Within r2SCAN+rVV10, the reaction Si-H* + TaCl5 → Si-Cl* + TaHCl4 (ligand's swap with surface hydrogen) on (2×1) dimer reconstruction of silicon (100) bearing one chemisorbed hydrogen atom on each dimer atom (1.18 nm² cell) is found to have a d(Si–Cl) of the new bond in the product of 2.08 Å.